First-principles data

compound & space group & functional & volume per atom [Å³/atom] \\
\hline
Ge$_{2}$ZnZr & P4/nmm & PBEsol & 17 \\